First-principles data

## I41/amd Sn(101) on Fd-3m YIr2(110)
r²SCAN+rVV10 results
work of separation: 3.32 J/m2
shortest nearest-neighbor distance across the interface: 2.64 Å
work function difference (Sn minus YIr2): -0.483 eV